ZnGeI<sub>6</sub>, two-dimensional crystal
functional: LDA
ionization potential (IP): 6.02 eV